RPBE//rev-vdW-DF2 predicts that Ir(hfacac)(CO) adsorbed on Ir(100) (hfac: hexafluoroacetylacetonate) (remark: the same calculation in rev-vdW-DF2 missed its lab check; a bond is so stretched that an adsorbate may be little more than its pieces) has a formation energy (against Ir(s), CH4(g), H2O(g), HF(g) and H2(g)) of 12.98 eV.

optB88-vdW//rev-vdW-DF2 predicts that CHOH adsorbed on the (0001) surface of ruthenium precovered with 1.3 hfac per nm² (1.59 nm² cell, hfac: hexafluoroacetylacetonate) (remark: the same calculation in rev-vdW-DF2 missed its lab check on clean surfaces) has a formation energy (against CH4(g), H2O(g) and H2(g)) of 0.98 eV.

r2SCAN+rVV10//rev-vdW-DF2 predicts that CH₂ on Rh(111) with 3.0 preadsorbed PF₃ per nm² (supercell area of 1.01 nm²) (remark: the same calculation in rev-vdW-DF2 missed its lab check on clean surfaces; the slab's lower magnetic state isn't used) has a formation energy (against CH4(g) and H2(g)) of 0.63 eV and a change in adsorption energy from the clean surface (positive if weaker) of 0.02 eV.

RPBE//rev-vdW-DF2 predicts that CH2C(CH2)NH adsorbed on Al/Cu-terminated η2-CuAl(001) (axes b < c < a) (remark: the same calculation in rev-vdW-DF2 missed its lab check) has a formation energy (against CH4(g), NH3(g) and H2(g)) of 2.85 eV.

hybrid DFT (HSE06) predicts that an extra oxygen atom in an interstitial position near the SiO₂/SiC(11̄00) boundary (4H polytype) (1.8 Å into the 4H-SiC from interface 2, bonded to 1 C + 1 Si at charge +2, bonded to 3 Si at charge -2, Fermi level at the VBM of 4H-SiC, against O2 molecules) (remark: one site in one model; not checked against measurements) has a formation energy (charge +2) of -0.34 eV, a formation energy (charge +1) of -0.82 eV and a formation energy (charge -2) of 5.79 eV.